Simulation summary

At the DFT-PBEsol level, Sc2SiTe (R-3m) (+1% biaxial strain in the (10-10) plane) shows a lowest zone-center optical phonon frequency (negative if imaginary) of 140.1 cm^-1. At the DFT-PBEsol level, tetragonal Ba4Ge3O10 (I4/mmm, No. 139) shows a lowest zone-center optical phonon frequency (negative if imaginary) of 64.68 cm^-1. According to DFT-r2SCAN, orthorhombic CrHf2N3 (Immm, No. 71) (biaxially strained by -1.5% in the (001) plane) has a magnetic moment per atom of 0.43 μ_B/atom. At the DFT-PBEsol level, tetragonal Ga2ZnMgBa (I-4m2, No. 119) (+1% axial strain in the [110] direction) shows an average volume per atom of 23.1 A^3/atom.